Simulation summary

## InYNa2O4 in P2/m, no. 10
vdW-DF2 results
elastic-constant Debye temperature TD: 449.3 K

## VNi5 in Cmmm
PBEsol results
elastic-constant Debye temperature TD: 521.9 K